pristine β-Ga<sub>2</sub>O<sub>3</sub>(010), reaction Ga(CF3COO)2* + CF3COOH(g) → Ga(CF3COO)3* + H* (on O) at a top Ga atom (originally bonded to 3 O), periodic surface cell, 1.37 nm² in area / rev-vdW-DF2//r2SCAN+rVV10 (remark: not checked against measurements; a state may be metastable; crowded by its periodic images; the surface is metastable, as it has a lower form) / reaction energy ΔE for taking up the ligand: -1.78 eV